DFT results

According to r²SCAN, PtLa2NaO6 (No. 14) has a number of 2p electrons per oxygen atom in filled states of 4.8 and a barycentre of the filled part of the O 2p band referenced to the Fermi energy of -2.55 eV.
At the r2SCAN+rVV10 level, Sr6As3N (No. 14) shows a number of 4s electrons per arsenic atom in filled states of 1.8, an occupied As 4s band center relative to the valence band maximum of -9.05 eV, a number of 4p electrons per arsenic atom in filled states of 4.9, an occupied As 4p band center relative to the valence band maximum of -0.98 eV, a number of 2p electrons per nitrogen atom in filled states of 4.9 and an occupied N 2p band center relative to the valence band maximum of -0.90 eV.
At the r²SCAN level, Ti2SbP (No. 160) shows a number of 3d electrons per titanium atom in filled states of 3.0, a barycentre of the filled part of the Ti 3d band referenced to the Fermi energy of -2.22 eV, a number of 5s electrons per antimony atom in filled states of 1.6, a barycentre of the filled part of the Sb 5s band referenced to the Fermi energy of -9.74 eV, a number of 5p electrons per antimony atom in filled states of 3.6 and a barycentre of the filled part of the Sb 5p band referenced to the Fermi energy of -3.09 eV.
At the r2SCAN+rVV10 level, SnCaSb (No. 129) shows a number of 5s electrons per tin atom in filled states of 1.6, a barycentre of the filled part of the Sn 5s band referenced to the Fermi energy of -7.16 eV, a number of 5p electrons per tin atom in filled states of 2.6, a number of 5s electrons per antimony atom in filled states of 1.7, a barycentre of the filled part of the Sb 5s band referenced to the Fermi energy of -8.95 eV and a number of 5p electrons per antimony atom in filled states of 4.4.
At the r²SCAN level, BaAu4Sn4 (C2/m) shows a number of 5p electrons per tin atom in filled states of 2.8 and a barycentre of the filled part of the Sn 5p band referenced to the Fermi energy of -3.25 eV.
At the r2SCAN+U level, CuScF5 (C2/c) shows a number of 3d electrons per copper atom in filled states of 9.1, an occupied Cu 3d band center relative to the valence band maximum of -2.55 eV, a number of 3d electrons per scandium atom in filled states of 1.0, an occupied Sc 3d band center relative to the valence band maximum of -3.10 eV, a number of 2p electrons per fluorine atom in filled states of 5.6 and an occupied F 2p band center relative to the valence band maximum of -2.60 eV.
According to r²SCAN, La2ZnAl3 (P63/mmc) has a number of 5d electrons per lanthanum atom in filled states of 2.5, a barycentre of the filled part of the La 5d band referenced to the Fermi energy of -2.04 eV, a number of 4f electrons per lanthanum atom in filled states of 0.2, a barycentre of the filled part of the La 4f band referenced to the Fermi energy of -1.36 eV, a number of 3d electrons per zinc atom in filled states of 9.9 and a barycentre of the filled part of the Zn 3d band referenced to the Fermi energy of -7.40 eV.
At the r²SCAN level, Mg8RhPd2 (C2/m) shows a number of 4d electrons per rhodium atom in filled states of 9.0, a barycentre of the filled part of the Rh 4d band referenced to the Fermi energy of -2.06 eV, a number of 4d electrons per palladium atom in filled states of 9.7 and a barycentre of the filled part of the Pd 4d band referenced to the Fermi energy of -3.28 eV.
According to r²SCAN, PdCa3Sr (No. 38) has a number of 4d electrons per palladium atom in filled states of 9.7 and a barycentre of the filled part of the Pd 4d band referenced to the Fermi energy of -2.99 eV.
At the r2SCAN+U level, FeBi2SbO8 (No. 65) shows a number of 5s electrons per antimony atom in filled states of 0.7, a barycentre of the filled part of the Sb 5s band referenced to the Fermi energy of -9.28 eV, a number of 5p electrons per antimony atom in filled states of 1.1, a barycentre of the filled part of the Sb 5p band referenced to the Fermi energy of -5.83 eV, a number of 2p electrons per oxygen atom in filled states of 5.0 and a barycentre of the filled part of the O 2p band referenced to the Fermi energy of -3.79 eV.
According to r²SCAN, Ba8Ga7 (P213) has a number of 5p electrons per barium atom in filled states of 6.0, an occupied Ba 5p band center relative to the valence band maximum of -14.29 eV, a number of 4s electrons per gallium atom in filled states of 1.4, an occupied Ga 4s band center relative to the valence band maximum of -5.47 eV, a number of 4p electrons per gallium atom in filled states of 2.8 and an occupied Ga 4p band center relative to the valence band maximum of -1.58 eV.
According to r²SCAN, OsCoRbP2 (No. 119) has a number of 3p electrons per phosphorus atom in filled states of 3.7 and a barycentre of the filled part of the P 3p band referenced to the Fermi energy of -4.11 eV.
At the r2SCAN+U+rVV10 level, Fe2YI8 (No. 12) shows a number of 4d electrons per yttrium atom in filled states of 1.8, a number of 3d electrons per iron atom in filled states of 6.2, an occupied Fe 3d band center relative to the valence band maximum of -5.49 eV, a number of 5p electrons per iodine atom in filled states of 5.3 and an occupied I 5p band center relative to the valence band maximum of -1.90 eV.
According to r²SCAN, Al2IrRhCo2Mn2 (No. 115) has a number of 3d electrons per manganese atom in filled states of 5.6, a barycentre of the filled part of the Mn 3d band referenced to the Fermi energy of -2.29 eV, a number of 3d electrons per cobalt atom in filled states of 7.9, a barycentre of the filled part of the Co 3d band referenced to the Fermi energy of -1.55 eV, a number of 4d electrons per rhodium atom in filled states of 8.5 and a barycentre of the filled part of the Rh 4d band referenced to the Fermi energy of -2.88 eV.
At the r2SCAN+U level, WVZn2O6 (No. 14) shows a number of 3d electrons per zinc atom in filled states of 9.9, an occupied Zn 3d band center relative to the valence band maximum of -6.29 eV, a number of 3d electrons per vanadium atom in filled states of 3.1, an occupied V 3d band center relative to the valence band maximum of -2.32 eV, a number of 5d electrons per tungsten atom in filled states of 3.2 and an occupied W 5d band center relative to the valence band maximum of -5.25 eV.
At the r²SCAN level, Ag6F5 (No. 12) shows a number of 4d electrons per silver atom in filled states of 9.9, a barycentre of the filled part of the Ag 4d band referenced to the Fermi energy of -2.66 eV, a number of 2p electrons per fluorine atom in filled states of 5.7 and a barycentre of the filled part of the F 2p band referenced to the Fermi energy of -4.52 eV.
According to r²SCAN, Al20Cr2Yb (No. 227) has a number of 3p electrons per aluminum atom in filled states of 2.1 and a barycentre of the filled part of the Al 3p band referenced to the Fermi energy of -4.39 eV.
According to r2SCAN+rVV10, Ca2Sn2Se5 (Cmc21) has a number of 5s electrons per tin atom in filled states of 1.6, an occupied Sn 5s band center relative to the valence band maximum of -6.78 eV, a number of 5p electrons per tin atom in filled states of 1.9, a number of 4p electrons per selenium atom in filled states of 4.8 and an occupied Se 4p band center relative to the valence band maximum of -2.78 eV.
According to r²SCAN, CaAg3F12 (R-3c) has a number of 4d electrons per silver atom in filled states of 8.8, a barycentre of the filled part of the Ag 4d band referenced to the Fermi energy of -3.18 eV, a number of 2p electrons per fluorine atom in filled states of 5.5 and a barycentre of the filled part of the F 2p band referenced to the Fermi energy of -1.91 eV.
At the r2SCAN+rVV10 level, MgCd4S5 (R3m) shows a number of 4d electrons per cadmium atom in filled states of 10, an occupied Cd 4d band center relative to the valence band maximum of -7.53 eV, a number of 3p electrons per sulfur atom in filled states of 5.3 and an occupied S 3p band center relative to the valence band maximum of -2.02 eV.
At the r²SCAN level, Ir7Ni2La3 (No. 166) shows a number of 5d electrons per iridium atom in filled states of 7.9 and a barycentre of the filled part of the Ir 5d band referenced to the Fermi energy of -2.86 eV.
According to r²SCAN, Zn6Au2La (No. 123) has a number of 5d electrons per lanthanum atom in filled states of 2.4, a barycentre of the filled part of the La 5d band referenced to the Fermi energy of -2.52 eV, a number of 4f electrons per lanthanum atom in filled states of 0.2, a barycentre of the filled part of the La 4f band referenced to the Fermi energy of -2.03 eV, a number of 5d electrons per gold atom in filled states of 9.7 and a barycentre of the filled part of the Au 5d band referenced to the Fermi energy of -5.11 eV.
According to r²SCAN, Nb2MgO6 (No. 12) has a number of 4d electrons per niobium atom in filled states of 2.5, an occupied Nb 4d band center relative to the valence band maximum of -3.16 eV, a number of 2p electrons per oxygen atom in filled states of 4.9 and an occupied O 2p band center relative to the valence band maximum of -1.85 eV.
According to r2SCAN+U, VBaTlF6 (No. 156) has a number of 6s electrons per thallium atom in filled states of 1.9, an occupied Tl 6s band center relative to the valence band maximum of -3.23 eV, a number of 6p electrons per thallium atom in filled states of 0.4, an occupied Tl 6p band center relative to the valence band maximum of -5.04 eV, a number of 5p electrons per barium atom in filled states of 5.9 and an occupied Ba 5p band center relative to the valence band maximum of -11.90 eV.
According to r²SCAN, GaPtY2 (No. 123) has a number of 4d electrons per yttrium atom in filled states of 2.0, a barycentre of the filled part of the Y 4d band referenced to the Fermi energy of -2.61 eV, a number of 5d electrons per platinum atom in filled states of 9.0, a barycentre of the filled part of the Pt 5d band referenced to the Fermi energy of -3.38 eV, a number of 4s electrons per gallium atom in filled states of 1.2 and a barycentre of the filled part of the Ga 4s band referenced to the Fermi energy of -6.53 eV.
At the r²SCAN level, TiWGe (Pnma) shows a number of 3d electrons per titanium atom in filled states of 2.9, a barycentre of the filled part of the Ti 3d band referenced to the Fermi energy of -2.12 eV, a number of 5d electrons per tungsten atom in filled states of 5.1, a barycentre of the filled part of the W 5d band referenced to the Fermi energy of -3.00 eV, a number of 4s electrons per germanium atom in filled states of 1.3 and a barycentre of the filled part of the Ge 4s band referenced to the Fermi energy of -10.07 eV.
According to r2SCAN+rVV10, PbTlNaCl6 (No. 163) has a number of 6s electrons per thallium atom in filled states of 1.0, an occupied Tl 6s band center relative to the valence band maximum of -6.03 eV, a number of 6p electrons per thallium atom in filled states of 1.3, a number of 6s electrons per lead atom in filled states of 2.0, an occupied Pb 6s band center relative to the valence band maximum of -5.55 eV and a number of 6p electrons per lead atom in filled states of 1.2.
According to r²SCAN, Fe3BaGe2 (No. 194) has a number of 5p electrons per barium atom in filled states of 6.0, a barycentre of the filled part of the Ba 5p band referenced to the Fermi energy of -13.69 eV, a number of 3d electrons per iron atom in filled states of 6.8, a barycentre of the filled part of the Fe 3d band referenced to the Fermi energy of -2.68 eV, a number of 4s electrons per germanium atom in filled states of 1.6 and a barycentre of the filled part of the Ge 4s band referenced to the Fermi energy of -8.80 eV.
At the r2SCAN+U level, FeV(PO4)2 (P1) shows a number of 2p electrons per oxygen atom in filled states of 5.0 and an occupied O 2p band center relative to the valence band maximum of -4.67 eV.
According to r2SCAN+rVV10, C24H38N8O8 (No. 2) has a number of 2p electrons per carbon atom in filled states of 2.7, an occupied C 2p band center relative to the valence band maximum of -5.27 eV, a number of 1s electrons per hydrogen atom in filled states of 0.6, an occupied H 1s band center relative to the valence band maximum of -6.43 eV, a number of 2p electrons per oxygen atom in filled states of 4.9 and an occupied O 2p band center relative to the valence band maximum of -3.78 eV.
According to r²SCAN, Cu3Si (Cmcm) has a number of 3d electrons per copper atom in filled states of 9.7, a barycentre of the filled part of the Cu 3d band referenced to the Fermi energy of -3.70 eV, a number of 3p electrons per silicon atom in filled states of 3.5 and a barycentre of the filled part of the Si 3p band referenced to the Fermi energy of -4.55 eV.
At the r²SCAN level, Zn4Co5 (No. 139) shows a number of 3d electrons per cobalt atom in filled states of 7.9, a barycentre of the filled part of the Co 3d band referenced to the Fermi energy of -2.46 eV, a number of 3d electrons per zinc atom in filled states of 10 and a barycentre of the filled part of the Zn 3d band referenced to the Fermi energy of -7.72 eV.